At the PBE0 level, Mn2TaAs2F3 [No. 5] shows a calculated least direct gap of 2.21 eV and a density of 5.49 g/cm³.